Computed values

According to r2SCAN, PbPtO₃ (R3̄, no. 148) has a density of 9.03 g/cc, a decomposition energy (negative if stable) of 29 meV per atom and an energy of cohesion of 4.29 eV atom⁻¹.

At the r²SCAN+rVV10 level, Na₂SiO₃ (Cmc2₁, no. 36) shows a density of 2.68 g/cc and an energy of cohesion of 5.19 eV atom⁻¹. In the lab, it shows a density of 2.614 g/cm³.

According to r²SCAN+rVV10, KAuPo (I4̄m2, no. 119) has a density of 7.51 g/cc, a decomposition energy (negative if stable) of 140 meV per atom, an energy of cohesion of 2.84 eV atom⁻¹ and a total density of states (TDOS) at E_F of 0.11 per eV per atom.

At the r2SCAN level, KAl(SO₄)₂ (P3̄, no. 147) shows a density of 2.78 g/cc, a decomposition energy (negative if stable) of -34 meV per atom and an energy of cohesion of 4.82 eV atom⁻¹. In the lab, KAl(SO4)2 (anhydrous alum, trigonal P321) shows a density of 2.796 g/cm³.

According to r2SCAN, ScZr₃Ni₂ (Cmmm, no. 65) has a density of 6.54 g/cc, an energy of cohesion of 5.34 eV atom⁻¹ and a total density of states (TDOS) at E_F of 1.072 per eV per atom.

According to r2SCAN, CaAuBi (P6₃/mmc, no. 194) has a density of 9.03 g/cc, an energy of cohesion of 3.32 eV atom⁻¹ and a total density of states (TDOS) at E_F of 0.058 per eV per atom.

According to r2SCAN, InGeP (Imm2, no. 44) has a density of 4.84 g/cc, a decomposition energy (negative if stable) of 120 meV per atom, an energy of cohesion of 3.35 eV atom⁻¹ and a total density of states (TDOS) at E_F of 0.16 per eV per atom.

According to r2SCAN, BaIrSn₃ (I4mm, no. 107) has a density of 8.55 g/cc, a decomposition energy (negative if stable) of -38 meV per atom, an energy of cohesion of 4.37 eV atom⁻¹ and a total density of states (TDOS) at E_F of 0.34 per eV per atom.

According to rev-vdW-DF2, IrI₂F₂ (Cmmm, no. 65) has a density of 7.89 g/cc, a decomposition energy (negative if stable) of -44 meV per atom and a total density of states (TDOS) at E_F of 0.29 per eV per atom.

At the r2SCAN level, tetragonal CrB shows a density of 6.33 g/cc, a decomposition energy (negative if stable) of -66 meV per atom, an energy of cohesion of 5.26 eV atom⁻¹ and a total density of states (TDOS) at E_F of 0.47 per eV per atom. In experiments on it, the density is 6200 kg/m³ (tetragonal).

At the r²SCAN+rVV10 level, RbBi5Te8 (C2/m) shows a density of 6.76 g/cc, a decomposition energy (negative if stable) of 34 meV per atom and an energy of cohesion of 2.77 eV atom⁻¹.

At the r²SCAN+rVV10 level, NaCl shows a density of 2.25 g/cc, a decomposition energy (negative if stable) of -508 meV per atom and an energy of cohesion of 3.37 eV atom⁻¹. As measured, it has a density of 2.16 g/cm³ (halite, 298 K) and a cohesive energy of 3.25 eV per atom (rock-salt).